{"formula": "Zr2Sn3Se10", "sg": "C2/m", "xc": "r2SCAN+rVV10", "remark": "doubtful: the gap is so narrow that the bands may be crossed or inverted", "calculated min. direct gap [eV]": 0.568}